zinc blende Al0.67Sc0.33N with P on 8.33% of the anion sites, relaxed lattice parameters and positions (zero stress), one Al32Sc16P4N44 SQS, no configurational averaging | r²SCAN+rVV10 | effective coordination number of phosphorus 4.0 | average bond distance of P to its bonded neighbors 2.316 Å
C1 Si1 (P63mc), gallium on the silicon sublattice at the Si core of a basal 90° Shockley partial, 4H polytype, Burgers vector 1/3⟨1-100⟩, line along ⟨11-20⟩, glide plane (0001), core structure: glide set, with the double-period reconstruction, one defect per 12.3 Å of line | HSE06 on r²SCAN geometries (remark: the same calculation in r2SCAN missed its lab check in Si) | defect–dislocation binding energy at E_F = E_V + 0.6 eV, positive for attraction 2.01 eV | defect–dislocation binding energy at E_F = E_V + 2.91 eV, positive for attraction 0.57 eV
bare Mo(110) surface, reaction BuNH2 → C4H10N* + H* (by C-H scission; BuNH2 = butylamine), A = 1.12 nm², P = 10 Pa | transition-state theory on r²SCAN+rVV10 (remark: this method missed its lab check on sticking probabilities; assumes that the H is carried off) | log10(net TOF / s⁻¹) at 150 °C, without competing reactions 4.5 | log10(net TOF / s⁻¹) at 250 °C, without competing reactions 4.4 | log10(net TOF / s⁻¹) at 350 °C, without competing reactions 4.4 | log10(net TOF / s⁻¹) at 450 °C, without competing reactions 4.4
gas-phase dissociative ionization e⁻ + Mo(allyl)(CO)2 → Mo(allyl)(CO) + CO⁺ + 2 e⁻ | ωB97M-V//ωB97X-D3(BJ) (remark: not checked against measurements; a ground state's spin is unsure) | thermodynamic threshold (T = 0 K) 15.86 eV
isolated Li atom on unsupported graphene with a tetravacancy centred on one C site, its three neighbours also missing | HSE06+rVV10 on r²SCAN+rVV10 geometries (remark: the same calculation in r2SCAN+rVV10 missed its lab check) | binding energy at the most stable site, relative to the free atom (positive = bound) 2.89 eV | energy at the penetration transition state, referenced to the free atom -2.79 eV | ΔE_min (ref. adatom on pristine sheet) -1.57 eV | transition-state energy for passing through the sheet, relative to an adatom on the pristine sheet -1.47 eV
hydrogenated silicon nitride glass (SiN:H, H atomic fraction 20%) represented by Si44N62H26, reaction Si-H + H2S → Si-SH + H2 of one molecule with one Si-H bond, single representative site, d(Si–H) = 1.48 Å, attacked Si coordination: 2 H + 2 N, leaving H coordination: 1 Si | rev-vdW-DF2 on r²SCAN+rVV10 geometries (remark: barely checked against measurements; the glass is a bond-switching model; other bonds change too; probably about 0.2 eV too low, to judge by coupled cluster on molecules; includes the molecule's move from another atom, where it may react more easily) | activation energy relative to the molecule's lowest-energy state next to the bond 1.02 eV
reaction CCHCHCHC(C)CHC* + O* → CCHC(C)CHCCHC* + OH* on the Ru(10-11) surface | harmonic transition-state theory on RPBE//rev-vdW-DF2 | log10 of the forward rate coefficient in s⁻¹ per surface site at 200 °C, for unit coverages of the reactants -1.5 | log10 of the forward rate coefficient in s⁻¹ per surface site at 300 °C, for unit coverages of the reactants 1.1 | log10 of the forward rate coefficient in s⁻¹ per surface site at 400 °C, for unit coverages of the reactants 2.9 | lg(k_rev/s⁻¹) at 300 °C, site-normalised, unit coverages 2.6
free-standing (111) slab of polar orthorhombic (Pca21) Hf0.5Zr0.5O2 with 5 cation layers, polar axis along c, alternating Hf/Zr layers, 4 extra O per 45 Å² on each face, bound as peroxide | r²SCAN+rVV10 (remark: not checked against measurements) | average bond length of 3-fold coordinated O at the negative polar surface 2.06 Å | ⟨q_Bader⟩ of O bound to 3 cations at the P− face -1.29 e | average bond length of 4-fold coordinated O at the negative polar surface 2.20 Å | ⟨q_Bader⟩ of O bound to 4 cations at the P− face -1.35 e | mean bond length of peroxide O bound to 2 cations (at the polarization's negative face) 2.19 Å | mean Bader charge of peroxide O bound to 2 cations (at the polarization's negative face) -0.64 e
fluorosilicate glass (SiOF) with 7% F (modelled as Si36F8O68), one Xe atom, at one cell's bottleneck, in a ring of 11 Si and 11 O atoms, centred 2.09 Å from the nearest atom of the undisturbed glass, closest contact Xe to O 2.99 Å | r²SCAN+rVV10 (remark: the glass is a bond-switching model) | jump length across the barrier 8.8 Å | maximum host-atom displacement between the endpoints of the migration step 0.9 Å | single-hop migration barrier from the shallower site (coarser settings) 1.36 eV | activation energy for that single hop out of the deeper well (coarser computational settings) 1.69 eV
beta-Si3N4, Zn_i, q = +2, defect density 1×10²⁰ cm⁻³, without phonon-carrier scattering, orientational average | PBEsol (partly with r²SCAN force constants) + T-matrix and Boltzmann transport (remark: the same calculation in r2SCAN missed its lab check on dopants that give free carriers; the defect's scattering is probably a little low; this method makes the pure crystal's conductivity far too high; rough, as an atom is too loosely held to be harmonic) | k_L (T = 300 K, boundary scattering length 20 nm) 20.1 W/m-K | k_L (T = 300 K, boundary scattering length 100 nm) 43.8 W/m-K | k_L (T = 300 K, boundary scattering length 1000 nm) 76.5 W/m-K
model SiOCH (amorphous SiO2, methylated, Si-CH3: 2.8/nm², OH: 1.4/nm²) after the step MoOCl4 + O-H* → O-MoOCl3* + HCl, H2 adsorbed, A = 1.45 nm², P = 10 Pa | transition-state theory on HSE06-D3(BJ)//r²SCAN+rVV10 (remark: not checked against measurements; one patch of a glass that a learned potential made; the reference surface relaxed to a lower form; the slab may have a lower form) | common logarithm of the fraction of sites occupied by the intact molecule at equilibrium at 250 °C, disregarding reactions -7.1
hexagonal WC | DFT (PBEsol) | unit-cell edge length a 2.8992 Å | c 2.8272 Å [expt.: a = 2.9, c = 2.828 Å (WC type)]